PBEsol run on Sr3Zn3BiAs2H3 in R3 finished: electron effective mass m* = 0.10 m_e
r2SCAN run on In3P2As in P63mc finished: electron effective mass m* = 0.05 m_e
r2SCAN run on Cl4I2Na2Te in I4/m (remark: doubtful) finished: electron effective mass m* = 0.18 m_e
LDA run on Au2In2S3Se in Cm finished: electron effective mass m* = 0.52 m_e
BEEF-vdW run on Se7Si2Y2 in C2/m finished: electron effective mass m* = 0.32 m_e
r2SCAN run on CdCsLiS2 in I-4m2 finished: electron effective mass m* = 0.28 m_e
WC run on AlH3Rb3Sb3Sc2 in R3 finished: electron effective mass m* = 1.04 m_e
r2SCAN run on InGa2Al2N5 in I-4m2 finished: electron effective mass m* = 0.22 m_e
vdW-DF-cx run on BaH2Pd in R-3m finished: electron effective mass m* = 0.32 m_e
TM run on MgHfF6 in Fm-3m finished: electron effective mass m* = 0.62 m_e
r2SCAN run on AlRbTe2 in I4/mcm finished: electron effective mass m* = 0.38 m_e
LDA run on CsKNaP in P-3m1 (remark: doubtful: it relaxed to a cell whose proportions differ from the given one's by over 8%) finished: electron effective mass m* = 0.16 m_e
PBEsol run on Br5CaClLi2Mg in P1 finished: electron effective mass m* = 0.34 m_e
LDA (VWN) run on BaPdF6 in Fm-3m (remark: doubtful) finished: electron effective mass m* = 1.22 m_e
LAK run on CdPb3SSe2Te in Cm finished: electron effective mass m* = 0.92 m_e
rMGGAC run on Ga2MgSe4 in P-42m (remark: doubtful: the run may have ended in a false, metastable or unconverged electronic or spin state) finished: electron effective mass m* = 0.24 m_e